First-principles data

Task: estimate the DFT (PBEsol) result for zirconium molybdenum oxide (ZrMo2O8) (space group C2/c).
Answer: ε_s 13.8

Q: What does DFT (PBEsol) give for Br2I2InPbTl (space group Cm)?
A: The ε_s is 21.7.

Q: What does r2SCAN meta-GGA give for K4CaSnSe2Te2 (space group Pm) (on the lattice of K4SnPbSe2Te2)?
A: The ε_s is 9.4.

Q: What does r2SCAN meta-GGA give for Li2MgThTe4 (space group P2/m)?
A: The ε_s is 27.7.

Q: What does DFT (PBEsol) give for Sr2ZnCdO2Te2 (space group Cm)?
A: The ε_s is 12.6.

Task: estimate the DFT (PBEsol) result for C4GeSi3 (space group P-4m2) ([001] axis strained by +3%, remaining dimensions unchanged).
Answer: ε_s 10.8

Measurements on SZn (cubic, F-43m) find a static permittivity of 8.32.
Task: estimate the r2SCAN meta-GGA result for 6H-SZn (space group P6_3mc).
Answer: ε_s 8.5

Q: What does r2SCAN meta-GGA give for barium hafnium lead oxide (Ba3Hf2PbO9) (space group P-3m1) (remark: doubtful: two programs disagree under PBEsol)?
A: The ε_s is 34.6.

Q: What does DFT (PBEsol) give for Br5ClCs2Ga2 (space group P1)?
A: The ε_s is 6.2.

Task: estimate the DFT (PBEsol) result for Hf2SnGeO8 (space group C222).
Answer: ε_s 11.1

Task: estimate the r2SCAN meta-GGA result for Al4AsNP2 (space group Cm) (remark: doubtful).
Answer: ε_s 11.7

Task: estimate the SOGGA11 result for NaNbSe3 (space group R-3) (remark: doubtful).
Answer: ε_s 29.4

Q: What does DFT (PBEsol) give for NNbO2Sr (space group P4mm) (strained +3% in shear between [100] and [001])?
A: The ε_s is 33.5.

Task: estimate the DFT (PBEsol) result for Al3BP4 (space group Pmm2) (remark: doubtful).
Answer: ε_s 11.1

Q: What does r2SCAN meta-GGA give for hexagonal delafossite CuO2Y (strained +3.6% in shear between [11-20] and [1-100])?
A: The ε_s is 10.4.

Q: What does DFT (PBEsol) give for La2OSTe (space group Ima2) (remark: doubtful)?
A: The ε_s is 27.3.